Calculated properties

When PtRh3(0001) surface [P63/mmc, hexagonal] (film thickness 4.4 Å) is calculated with WC (remark: doubtful: it includes the strain energy of another functional's geometry), the surface energy σ is 2.08 J m-2.
When Ga2Co2Ge(10-10) surface [P-3m1, trigonal] (film thickness 3.4 Å) is calculated with WC (remark: doubtful: it includes the strain energy of another functional's geometry), the surface energy σ is 1.95 J m-2.
When Al8Ga2V(001) surface [P-1, triclinic] (film thickness 20.8 Å) is calculated with GGA-PBEsol, the surface energy σ is 1.09 J m-2.
We ran HSE12s on Nb2Ti3C2N3(001) surface [I4/mmm, tetragonal] (film thickness 10.8 Å) (remark: doubtful: it includes the strain energy of another functional's geometry) and found that its surface energy σ is 2.08 J m-2.